Calculated properties

When NaSbSeS (space group P2/m) is calculated with CAM-B3LYP, the median optical excitation energy is 6.624 eV. We ran r2SCAN meta-GGA on NbMo4 (space group I4/m) and found that its D(E) averaged from about 0.4 eV below to about 0.4 eV above E_F is 0.508 states/eV per atom. We ran DFT (PBEsol) on the (110) surface of Fe5Pt2Pd2Ni (space group P4mm) (5.6 Å film) and found that its magnetic moment is 1.71 μB/atom. When Zr_{Ru}[0] in cubic NbRu2Zr (space group Fm-3m) (32-atom cell) is calculated with DFT (PBEsol), the D(E) averaged from about 0.4 eV below to about 0.4 eV above E_F is 0.784 states/eV per atom. We ran PBEsol+DMFT on the (010) surface plane of orthorhombic AsCoTi (space group Pnma) (3.7 Å film) and found that its maximum PM-phase persistent d-shell moment is 0.217 Bohr magnetons, its max. instantaneous d moment is 1.627 Bohr magnetons and its ratio of the quasiparticle effective mass to the band mass is 1.308. When N_{O} (next to 3 Sn) in monoclinic Mn2O8Sn3 (space group C2/m) (1 in 16) is calculated with N12 (remark: doubtful: it includes the strain energy of another functional's geometry), the substitution energy is 3.57 eV. We ran DFT (PBEsol) on the (110) surface plane of cubic SrTl (space group Pm-3m) (8.5 Å film) and found that its surface formation energy is 0.59 J m⁻². When Cr_{Nb} in monoclinic niobium diarsenide (space group C2/m) (16.7% Cr) is calculated with HSE06 hybrid DFT (remark: doubtful: the moment doesn't fit the electron count, so bands are partly filled on this k-mesh), the calculated gap between the highest occupied and lowest unoccupied levels is 0.000 eV, the net μ_spin per cell is 1.506 Bohr magnetons and the highest spin moment of any atom is 2.944 Bohr magnetons. When the (110) surface plane of tetragonal Al5Ir4Ta (space group P4/mmm) (8.3 Å film) is calculated with SCAN+rVV10, the D(E) averaged from about 0.2 eV below to about 0.2 eV above E_F is 0.400 states/eV per atom. We ran N12-SX on monoclinic As3Ga7P3Sb (space group Cm) and found that its calculated maximum bandgap in the neighbourhood of the Fermi energy is 0.700 eV and its calculated gap between the highest occupied and lowest unoccupied levels is 0.700 eV. We ran HSE06 hybrid DFT on Sn_{Ga} in monoclinic Cd2CuGaS4 (space group Cm) (1 in 4) (remark: doubtful: it includes the strain energy of another functional's geometry) and found that its substitution energy is 1.50 eV. When the (100) surface plane of tetragonal Mo3NbW (space group I4mm) (6.3 Å film) is calculated with r2SCAN meta-GGA, the average nearest-neighbour interatomic distance is 2.546 Å, the height difference between the highest and lowest nuclei in the film is 4.760 Å and the shortest interatomic distance d_min is 2.477 Å. When tetragonal AlCa2Cu3Sn4 (space group P-4m2) is calculated with vdW-DF-cx, the D(E) averaged from about 0.4 eV below to about 0.4 eV above E_F is 0.276 states/eV per atom. We ran PET-MAD-S 1.6 (machine-learned potential) on tetragonal CaGaPt2Si (space group P4/nmm) and found that its stiffness matrix element C44 is 38.10 GPa, its Poisson's ratio (Voigt–Reuss–Hill average) is 0.416, its polycrystalline longitudinal sound velocity is 3.686 km/s, its polycrystalline transverse sound velocity is 1.399 km/s and its θ_D^el is 179.7 K. We ran DFT-LDA on the (100) surface plane of tetragonal Ag2GeMgO4 (space group I-4) (5.0 Å film) and found that its electron affinity χ is 4.85 eV. We ran r2SCAN+D3(BJ) on a nanosheet of trigonal CNb2SSe (space group P3m1) (3 layers) and found that its average nearest-neighbour interatomic distance is 2.361 Å, its height difference Δz between the highest and lowest atoms is 23.36 Å and its mean layer spacing is 8.798 Å. We ran WC on tetragonal CrN5Ti2Zr2 (space group I4/mmm) and found that its D(E) averaged from about 0.4 eV below to about 0.4 eV above E_F is 0.396 states/eV per atom, its spin polarisation of the electronic states near the Fermi level is 3.73 % and its highest spin moment of any atom is 2.642 Bohr magnetons. When trigonal AlInO8W2 (space group P-3m1) is calculated with r2SCAN meta-GGA (remark: doubtful), the directionally averaged hole effective mass (harmonic mean) is 2.516 m₀. When K substituting for V in alpha-Sr2VO4 (space group I4/mmm) (1 in 5) is calculated with DFT (PBEsol), the D(E) averaged from about 0.4 eV below to about 0.4 eV above E_F is 0.205 states/eV per atom, the net μ_spin per cell is 0.000 Bohr magnetons and the highest spin moment of any atom is 0.000 Bohr magnetons. When Pb_{Sn} (site 6 of 8) in trigonal Au5Cu3Sn8 (space group P3m1) (1 in 24) is calculated with r2SCAN+SOC (remark: doubtful: it includes the strain energy of another functional's geometry), the substitution energy is 0.27 eV. We ran HSE06 hybrid DFT on Os substituting for Fe in ScMnFe4 (space group F-43m) (1 in 16) (remark: doubtful: the cell isn't fully relaxed) and found that its D(E) averaged from about 0.4 eV below to about 0.4 eV above E_F is 0.618 states/eV per atom, its spin polarisation of the electronic states near the Fermi level is -50.38 %, its net μ_spin per cell is 55.86 Bohr magnetons and its highest spin moment of any atom is 4.220 Bohr magnetons. When rhombohedral Co6Ti7 (space group R-3m) is calculated with EAM (force field) (remark: doubtful: it relaxed to a cell whose proportions differ from the given one's by over 8%), the compression modulus is 139 GPa. We ran DD-RSH-CAM on Zn_{i}[0] in trigonal CdTe6Zn5 (space group P3m1) (36-atom cell) and found that its calculated maximum bandgap in the neighbourhood of the Fermi energy is 1.437 eV and its calculated gap between the highest occupied and lowest unoccupied levels is 1.437 eV. When a neutral Ga vacancy (site 5 of 5) in Y2PdGa7 (space group P-4m2) (30-atom cell, from the pure elements) is calculated with HSE06 hybrid DFT (remark: doubtful: it includes the strain energy of another functional's geometry), the E_form is -0.10 eV.